According to r2SCAN, LaPtAl (space group Pnma) has a modulus of elasticity in shear of 29 GPa and an elastic modulus (E) of 80 GPa. At the r2SCAN level, CaRhO3 (space group Cmcm) shows a modulus of elasticity in shear of 85 GPa and an elastic modulus (E) of 219 GPa. According to r²SCAN+rVV10, SnAs2 (space group Pa-3) has a modulus of elasticity in shear of 26 GPa and an elastic modulus (E) of 68 GPa. According to r²SCAN+rVV10, CuIn3Sb2Te2 (space group Cm) has a modulus of elasticity in shear of 21 GPa and an elastic modulus (E) of 56 GPa. According to r2SCAN, BaCu8P4 (space group I4/m) has a modulus of elasticity in shear of 41 GPa and an elastic modulus (E) of 109 GPa. At the r²SCAN+rVV10 level, CuIn15Sb8P8 (space group C2) shows a modulus of elasticity in shear of 20 GPa and an elastic modulus (E) of 54 GPa. At the r²SCAN+U level, Y16Mo15O46(SO2) (space group P1) shows a modulus of elasticity in shear of 67 GPa and an elastic modulus (E) of 178 GPa. At the r2SCAN level, BaCuSi2O6 (space group I4/mmm) shows a modulus of elasticity in shear of 32 GPa and an elastic modulus (E) of 84 GPa. At the r²SCAN+rVV10 level, AgHg2AlSe4 (space group I-42m) shows a modulus of elasticity in shear of 14 GPa and an elastic modulus (E) of 39 GPa. At the r²SCAN+rVV10 level, Y3Zn2Al (space group P-3m1) shows a modulus of elasticity in shear of 43 GPa and an elastic modulus (E) of 107 GPa. At the r2SCAN level, Ta2Mn3Si (space group P63/mmc) shows a modulus of elasticity in shear of 133 GPa and an elastic modulus (E) of 327 GPa. At the r²SCAN+rVV10 level, ScCuIn2 (space group Cmcm) shows a modulus of elasticity in shear of 43 GPa and an elastic modulus (E) of 112 GPa. At the r2SCAN level, HfCoZn (space group Cmcm) shows a modulus of elasticity in shear of 77 GPa and an elastic modulus (E) of 199 GPa. According to r2SCAN, VSiAs (space group P4/nmm) has a modulus of elasticity in shear of 123 GPa and an elastic modulus (E) of 293 GPa. According to r2SCAN, AgHg2GaS4 (space group I-4) has a modulus of elasticity in shear of 18 GPa and an elastic modulus (E) of 48 GPa. At the r2SCAN level, MgV4Ru5 (space group P4/mmm) shows a modulus of elasticity in shear of 106 GPa and an elastic modulus (E) of 273 GPa. According to r2SCAN, Ca2Zn6Ge3 (space group P-62m) has a modulus of elasticity in shear of 43 GPa and an elastic modulus (E) of 107 GPa. At the r2SCAN level, KGaGe (space group P63/mmc) shows a modulus of elasticity in shear of 26 GPa and an elastic modulus (E) of 61 GPa. According to r²SCAN+U, hexagonal FeInO3 (space group P63/mmc) has a modulus of elasticity in shear of 75 GPa and an elastic modulus (E) of 198 GPa. According to r²SCAN+rVV10, LiZnGaSe3 (space group Cm) has a modulus of elasticity in shear of 22 GPa and an elastic modulus (E) of 58 GPa. According to r2SCAN, Pt3ZnB (space group R-3m) has a modulus of elasticity in shear of 67 GPa and an elastic modulus (E) of 178 GPa. According to r2SCAN, ScPdAg2 (space group I4/mmm) has a modulus of elasticity in shear of 39 GPa and an elastic modulus (E) of 105 GPa. At the LDA level, A15 Nb3Si shows a modulus of elasticity in shear of 91 GPa and an elastic modulus (E) of 237 GPa. At the r2SCAN level, CaVO2 (space group R-3m) shows a modulus of elasticity in shear of 97 GPa and an elastic modulus (E) of 241 GPa. At the r2SCAN level, Rb(O2)3 (space group C2/c) shows a modulus of elasticity in shear of 8 GPa and an elastic modulus (E) of 20 GPa. At the r2SCAN level, MnTh4O4Se5 (space group C2/m) shows a modulus of elasticity in shear of 36 GPa and an elastic modulus (E) of 88 GPa. At the r²SCAN+rVV10 level, CaAgBi2 (space group P4/nmm) shows a modulus of elasticity in shear of 18 GPa and an elastic modulus (E) of 48 GPa. According to r²SCAN+rVV10, Tl2S3 (space group R-3m) has a modulus of elasticity in shear of 17 GPa and an elastic modulus (E) of 45 GPa. At the r2SCAN level, Co14Al (space group P42/mnm) shows a modulus of elasticity in shear of 62 GPa and an elastic modulus (E) of 169 GPa. According to r²SCAN+rVV10, CaSnF6 (space group Fm-3m) has a modulus of elasticity in shear of 25 GPa and an elastic modulus (E) of 67 GPa. According to r2SCAN, LuYO3 (space group P63cm) has a modulus of elasticity in shear of 67 GPa and an elastic modulus (E) of 175 GPa. According to r2SCAN, Ta2Ni3S8 (space group Pbam) has a modulus of elasticity in shear of 31 GPa and an elastic modulus (E) of 73 GPa.